Computed values

We ran r²SCAN molecular dynamics on one impact of a neutral 25 eV Ar atom on Si(100)-(2×1)-Cl (one per dimer atom) with 3.4 F per nm² in place of Cl (incident along the normal, aimed at a point 0.1 Å from the highest Si atom, on a line that passes 0.58 Å from F 1.5 Å above the top and 0.10 Å from Si at the top, slab at 0 K, depths below the host's highest atom, negative above it) (remark: one trajectory, not a mean) and found that its Ek(slab) after 43.3 fs is 15.79 eV, its Ek(slab) after 63.8 fs is 15.71 eV, its Ek(slab) after 144.5 fs is 4.84 eV, its Ek(slab) after 210.5 fs is 5.31 eV, its Ek(slab) after 240.5 fs is 7.74 eV and its Ek(slab) after 301 fs is 7.17 eV.
When one impact of a neutral 35 eV Ar atom on restructured amorphous Si3N4 with fluorine and NH (incident along the normal, aimed at a point 0.1 Å from the highest Si atom, on a line that passes 0.69 Å from F 0.6 Å above the top and 0.10 Å from Si 0.8 Å below the top, slab at 0 K, depths below the host's highest atom, negative above it) is calculated with r²SCAN molecular dynamics (remark: the total energy wasn't well conserved; one trajectory, not a mean; a learned potential made the glass), the Ek(slab) after 1 fs is 0.00 eV, the Ek(slab) after 6 fs is 0.00 eV, the Ek(slab) after 11 fs is 0.05 eV, the Ek(slab) after 16.5 fs is 2.77 eV, the Ek(slab) after 17.7 fs is 4.90 eV and the Ek(slab) after 23.9 fs is 17.56 eV.